K2Na(CO3)(HCO3)·2H2O [Pnma] / r2SCAN+rVV10 / electrons per atom (filled shells, O 2p): 4.9 / band centre from the valence band top (filled shells, O 2p): -3.24 eV